Simulation summary

rubidium hexafluorophosphate (RbPF6) (Pa-3)
functional: an optimally tuned hybrid (PBE-based, with a spin-orbit correction)
computed Eg^dir − Eg (optimally tuned hybrid): 0.03 eV

Cs2ZnBrCl3 (Pnma)
functional: an optimally tuned hybrid (PBE-based, with a spin-orbit correction)
computed Eg^dir − Eg (optimally tuned hybrid): 0.00 eV